First-principles data

crystal & theory & result \\
\hline
junction between In$_{0.125}$Al$_{0.875}$As$_{0.25}$Sb$_{0.75}$ and In$_{0.375}$Al$_{0.5}$Ga$_{0.125}$As$_{0.5}$Sb$_{0.5}$, pseudomorphic on AlSb(001) & HSE06 with spin–orbit coupling & ΔE$_{c}$ (In$_{0.375}$Al$_{0.5}$Ga$_{0.125}$As$_{0.5}$Sb$_{0.5}$ relative to In$_{0.125}$Al$_{0.875}$As$_{0.25}$Sb$_{0.75}$) -0.374 eV; ΔE$_{v}$ (In$_{0.125}$Al$_{0.875}$As$_{0.25}$Sb$_{0.75}$ relative to In$_{0.375}$Al$_{0.5}$Ga$_{0.125}$As$_{0.5}$Sb$_{0.5}$) -0.0121 eV; calculated E$_{g}$(In$_{0.125}$Al$_{0.875}$As$_{0.25}$Sb$_{0.75}$) 1.34 eV; calculated E$_{g}$(In$_{0.375}$Al$_{0.5}$Ga$_{0.125}$As$_{0.5}$Sb$_{0.5}$) 0.949 eV \\
junction between AlAs$_{1-x}$Sb$_{x}$ (x = 0.125) and aluminum arsenide, pseudomorphic on GaAs$_{0.875}$Sb$_{0.125}$(001) & HSE06 with spin–orbit coupling & ΔE$_{c}$ (AlAs relative to AlAs$_{0.875}$Sb$_{0.125}$) -0.0178 eV; ΔE$_{v}$ (AlAs$_{0.875}$Sb$_{0.125}$ relative to AlAs) 0.232 eV; calculated E$_{g}$(AlAs$_{0.875}$Sb$_{0.125}$) 1.71 eV; calculated E$_{g}$(AlAs) 1.93 eV \\